Simulation summary

At the r2SCAN meta-GGA level, berthierite (FeSb₂S₄) shows an average vibrational frequency of the iron atoms of 137 cm^-1, an average vibrational frequency of the antimony atoms of 110 cm^-1 and an average vibrational frequency of the sulfur atoms of 219 cm^-1.
At the r2SCAN meta-GGA level, CuB₂S₄O₁₆ [P1̄] (for T = 300 K) shows a lattice thermal conductivity along the a axis of 1.2 W m⁻¹ K⁻¹, a b-direction phonon thermal conductivity kph of 2.9 W m⁻¹ K⁻¹ and a lattice thermal conductivity κl in the c direction of 2.1 W m⁻¹ K⁻¹.